First-principles data

We ran r2SCAN on neutral antisite Si on the Sn sublattice (Si_Sn) (site 1 of 2) in Si3Ge2Sn in Pmm2, no. 25 (24-atom cell) and found that its calculated widest gap near the Fermi level is 0.419 eV and its calculated gap between filled and empty levels is 0.419 eV.
When Rh substituting for Co in SrCo2PAs in I4mm (1 in 10) is calculated with r2SCAN, the density of states within about 0.4 eV of the Fermi level is 0.517 states/eV per atom, the spin polarisation near the Fermi level is 22.00 %, the net spin moment of the cell is 5.811 μB and the largest spin moment on one atom is 0.694 μB.
When the (010) surface of Sr2CaIr in Pnma (14.5 Å film) is calculated with vdW-DF3-opt1, the density of states within about 0.2 eV of the Fermi level is 0.433 states/eV per atom.
We ran PBEsol on USbS in P4/nmm, no. 129 and found that its volume is 21.9 Å³/atom.
We ran r2SCAN on the (001) facet of SrZn in Pnma, no. 62 (9.3 Å film) and found that its mean distance to the nearest neighbour is 2.862 Å, its distance between the film's outermost nuclei is 8.001 Å and its shortest distance between two atoms is 2.503 Å.
When the (110) facet of Ir2PtNiAl4 in P4mm, no. 99 (8.3 Å film) is calculated with r²SCAN+rVV10, the calculated band gap is 0.00 eV.
We ran r²SCAN+rVV10 on a neutral Te vacancy defect (Vac_Te) in TaW3Se6Te2 in P-6m2, no. 187 (36-atom cell) and found that its mean outward shift of the defect site's first shell of neighbours is -0.134 Å and its largest shift of a host atom is 0.158 Å.
When a neutral O interstitial in Sc2TeS in P63/mmc (32-atom cell, from the pure elements) is calculated with HSE06 (remark: doubtful: it includes the strain energy of another functional's geometry), the formation energy is -3.04 eV.
We ran LDA on an As substitutional on Si (As_Si) (site 2 of 3) in WGeSi in Fmm2, no. 42 (1 in 12) and found that its density of states within about 0.4 eV of the Fermi level is 0.216 states/eV per atom.
We ran MACE-MPA-0 (machine-learned potential) on KScSeS in C2/m, no. 12 and found that its elastic Debye temperature is 324.4 K.
When a neutral Mn-on-Ti antisite (8-fold site) in Ti3MnPd4 in P4/mmm (32-atom cell) is calculated with r2SCAN, the density of states within about 0.4 eV of the Fermi level is 0.553 states/eV per atom, the spin polarisation near the Fermi level is -4.62 %, the net spin moment of the cell is 3.659 μB and the largest spin moment on one atom is 3.964 μB.
When HfP2O6ClF in P3m1, no. 156 is calculated with HSE06+D3, the hole mass (harmonic mean over directions) is 2.540 m_e.